DFT results

With PBE+D3(BJ), we obtain for a neutral Mo vacancy (site 1 of 3) in WMo3S8 in Pmm2 (24-atom cell, from the pure elements) a formation energy of 6.92 eV.
With PET-OMAD-S (machine-learned potential), we obtain for a neutral Se vacancy defect in Pb₃SSe₂ in Immm, #71 (30-atom cell, chemical potentials of the pure elements) a formation energy of 2.20 eV.
With PET-OMat-S (machine-learned potential), we obtain for a neutral Bi interstitial in BiGe₂SbTe₅ in P1, #1 (36-atom cell, chemical potentials of the pure elements) a formation energy of 0.28 eV.
Calculations on a neutral Co vacancy defect in CoGa₅Y in P4/mmm, #123 (28-atom cell, chemical potentials of the pure elements) with PET-OMat-S (machine-learned potential) yield a formation energy of 1.61 eV.